DFT results

SevenNet-l3i5 (machine-learned potential) predicts that ordered MgS₀.₅Se₀.₅(110) (P4/mmm, #123) (10.6 Å film) has a surface energy γ of 0.3 J m-2.
PBE predicts that Li₂PdH₄(101) (I4/mmm, #139) (7.4 Å film) has a surface energy γ of 0.2 J m-2.
PBEsol gives CeAl₃(111) (Pm3̄m, #221) (19.9 Å film) a surface energy γ of 1.3 J m-2.
r²SCAN+rVV10 gives O3-type NaCrS₂(112̄0) (R3̄m, #166) (7.1 Å film) (remark: doubtful: it includes the strain energy of another functional's geometry) a surface energy γ of 1.1 J m-2.